Calculated properties

[PBE+D3(BJ)] Cu4SbAs (P4mm, No. 99), +1.5% biaxial strain in the (001) plane: DOS within ~0.2 eV of EF = 0.340 states/eV per atom
[PBEsol] LiYAgP2 (Pmmm, No. 47), -1% uniaxial strain along [010]: DOS within ~0.2 eV of EF = 0.406 states/eV per atom, energy relative to the unstrained structure = 0.809 meV/atom, applied uniaxial stress (σ > 0 for tension) = -1.317 GPa
[LDA] Pb2GeSn (P3m1, No. 156): DOS within ~0.2 eV of EF = 0.406 states/eV per atom
[optB88-vdW] ZrWS4 (P2/m, No. 10): DOS within ~0.2 eV of EF = 0.587 states/eV per atom
[r2SCAN] NaLaRu2O6 (P4/mmm): DOS within ~0.2 eV of EF = 0.274 states/eV per atom, spin polarisation near the Fermi level = -48.44 %
[PBE+SOC] LuAuGe (P6_3mc, No. 186) (remark: doubtful): DOS within ~0.2 eV of EF = 0.146 states/eV per atom
[PW91] Ni6ZnAlC2 (P4/mmm, No. 123): DOS within ~0.2 eV of EF = 0.535 states/eV per atom
[PBEsol] NiCuAl (Cm, No. 8), -2.4% uniaxial strain along [001]: DOS within ~0.2 eV of EF = 0.502 states/eV per atom
[BLYP] WSiAs (P4/nmm, No. 129), on the lattice of TaSiAs: DOS within ~0.2 eV of EF = 0.564 states/eV per atom
[PBE] ReNiAs (F-43m): DOS within ~0.2 eV of EF = 1.295 states/eV per atom, mean carrier speed at the Fermi energy = 1.873 10⁵ m/s
[r²SCAN+rVV10] Pd2Ni2SiGe3 (Pm, No. 6): DOS within ~0.2 eV of EF = 0.304 states/eV per atom
[r²SCAN+rVV10] Ni2OSBr2 (Pmm2, No. 25): DOS within ~0.2 eV of EF = 0.320 states/eV per atom, spin polarisation near the Fermi level = 89.59 %, highest spin moment of any atom = 0.977 μ_B
[PBEsol] CoNi3Si4 (R3): DOS within ~0.2 eV of EF = 0.272 states/eV per atom
[LDA (VWN)] γ′-Ni4N, +1% biaxial strain in the (110) plane: DOS within ~0.2 eV of EF = 1.588 states/eV per atom, spin polarisation near the Fermi level = -40.41 %, highest spin moment of any atom = 0.595 μ_B
[PBE] WMo4 (Fmmm, No. 69), +1% biaxial strain in the (001) plane: DOS within ~0.2 eV of EF = 0.606 states/eV per atom, energy relative to the unstrained structure = 4.089 meV/atom, average of the two in-plane principal stresses (tension taken as positive) = 4.333 GPa
[PBEsol] IrCuAl2 (P63mc): DOS within ~0.2 eV of EF = 0.405 states/eV per atom
[PBEsol] MnFeNi2 (I-4m2, No. 119), +3.6% biaxial strain in the (001) plane, other dimensions held (remark: not the ground state; doubtful): DOS within ~0.2 eV of EF = 0.743 states/eV per atom, spin polarisation near the Fermi level = -31.12 %
[PBEsol] Zr2Te3 (R-3, No. 148), +1.5% uniaxial strain along [0001], other dimensions held: DOS within ~0.2 eV of EF = 0.483 states/eV per atom, energy relative to the unstrained structure = 1.358 meV/atom, applied uniaxial stress (σ > 0 for tension) = 1.307 GPa
[RPBE] Rb2SbBr6 (Fm-3m, No. 225), -1% biaxial strain in the (001) plane: DOS within ~0.2 eV of EF = 0.326 states/eV per atom
[r2SCAN] InBSb2 (P-4m2, No. 115), -1.5% uniaxial strain along [001] (remark: doubtful): DOS within ~0.2 eV of EF = 0.067 states/eV per atom
[optB88-vdW] HfZrSnTe6 (P3m1, No. 156): DOS within ~0.2 eV of EF = 0.316 states/eV per atom
[PBE+D3(BJ)] ReSSe (P-3m1, No. 164), +2% biaxial strain in the (0001) plane, other dimensions held: DOS within ~0.2 eV of EF = 0.714 states/eV per atom, average of the two in-plane principal stresses (tension taken as positive) = 2.243 GPa
[PBEsol] Ag3Mo (Fm-3m, No. 225) (remark: not the ground state): DOS within ~0.2 eV of EF = 1.142 states/eV per atom, mean carrier speed at the Fermi energy = 1.728 10⁵ m/s, spin polarisation near the Fermi level = 52.87 %, highest spin moment of any atom = 0.510 μ_B
[PW91] NiAuCuAl (F-43m, No. 216): DOS within ~0.2 eV of EF = 0.442 states/eV per atom, mean carrier speed at the Fermi energy = 7.817 10⁵ m/s